With binary-encounter-Bethe (BEB) theory on G0W0 levels//ωB97X-D3(BJ), we obtain for gaseous SiMe2(nPr) (name: dimethyl(propyl)silicon) (remark: this method missed its lab check) a total electron-impact ionization cross section at the peak of 19.5 Å².

Calculations on gaseous GaMe2(OSiH3) (name: dimethyl(siloxo)gallium) with binary-encounter-Bethe (BEB) theory on G0W0 levels//ωB97X-D3(BJ) (remark: this method missed its lab check) yield a total electron-impact ionization cross section at the peak of 15.3 Å².

Calculations on gaseous As(NMe2)3 (name: tris(dimethylamino)arsine) with binary-encounter-Bethe (BEB) theory on G0W0 levels//ωB97X-D3(BJ) (remark: this method missed its lab check) yield a total electron-impact ionization cross section at the peak of 30.4 Å².

Calculations on gaseous IrOBr (name: bromooxoiridium) with binary-encounter-Bethe (BEB) theory on G0W0 levels//ωB97X-D3(BJ) (remark: not checked against measurements) yield a total electron-impact ionization cross section at the peak of 11.4 Å² and an energy of the electron-impact ionisation cross-section maximum of 74 eV.

With binary-encounter-Bethe (BEB) theory on Hartree-Fock orbitals with an ωB97M-V threshold, we obtain for gaseous GeMe3(NEtMe) (name: (ethylmethylamino)trimethylgermane) (remark: this method missed its lab check) a total electron-impact ionization cross section at the peak of 22.6 Å².

Calculations on gaseous BiCl (name: bismuth monochloride) with binary-encounter-Bethe (BEB) theory on G0W0 levels//ωB97X-D3(BJ) (remark: this method missed its lab check) yield a total electron-impact ionization cross section at the peak of 8.92 Å².

Calculations on gaseous TeCl(OEt) (name: chloro(ethoxo)tellurium) with binary-encounter-Bethe (BEB) theory on Hartree-Fock orbitals with an ωB97M-V threshold (remark: this method missed its lab check) yield a total electron-impact ionization cross section at the peak of 14.3 Å².

Calculations on gaseous N2F4 (name: tetrafluorohydrazine) with binary-encounter-Bethe (BEB) theory on G0W0 levels//ωB97X-D3(BJ) (remark: this method missed its lab check) yield a total electron-impact ionization cross section at the peak of 7.86 Å².

With binary-encounter-Bethe (BEB) theory on G0W0 levels//ωB97X-D3(BJ), we obtain for gaseous ZnMe(CH2Ph) (name: (benzyl)(methyl)zinc) (remark: this method missed its lab check) a total electron-impact ionization cross section at the peak of 23.4 Å².

With binary-encounter-Bethe (BEB) theory on G0W0 levels//ωB97X-D3(BJ), we obtain for gaseous SiF(NH2)3 (name: triaminofluorosilane) (remark: this method missed its lab check) a total electron-impact ionization cross section at the peak of 12.1 Å².

With binary-encounter-Bethe (BEB) theory on Hartree-Fock orbitals with an ωB97M-V threshold, we obtain for gaseous Al(NMe2)2 (name: bis(dimethylamido)aluminium) (remark: this method missed its lab check) a total electron-impact ionization cross section at the peak of 18.7 Å².

Calculations on gaseous SnH3Me (name: trihydrido(methyl)tin) with binary-encounter-Bethe (BEB) theory on Hartree-Fock orbitals with an ωB97M-V threshold (remark: this method missed its lab check) yield a total electron-impact ionization cross section at the peak of 8.21 Å².

Calculations on gaseous GaMe2(CH2Ph) (name: (benzyl)dimethylgallium) with binary-encounter-Bethe (BEB) theory on Hartree-Fock orbitals with an ωB97M-V threshold (remark: this method missed its lab check) yield a total electron-impact ionization cross section at the peak of 24.0 Å².

With binary-encounter-Bethe (BEB) theory on G0W0 levels//ωB97X-D3(BJ), we obtain for gaseous BCl2(OtBu) (name: (tert-butoxy)dichloroborane) (remark: this method missed its lab check) a total electron-impact ionization cross section at the peak of 21.0 Å².

With binary-encounter-Bethe (BEB) theory on G0W0 levels//ωB97X-D3(BJ), we obtain for gaseous Co(SiH3)(CO)2 (name: dicarbonyl(silyl)cobalt) (remark: not checked against measurements; a ground state's spin is unsure) a total electron-impact ionization cross section at the peak of 14.3 Å² and an energy of the electron-impact ionisation cross-section maximum of 85 eV.

Calculations on gaseous GeO(OH)2 (name: dihydroxooxogermanium) with binary-encounter-Bethe (BEB) theory on Hartree-Fock orbitals with an ωB97M-V threshold (remark: this method missed its lab check) yield a total electron-impact ionization cross section at the peak of 7.77 Å².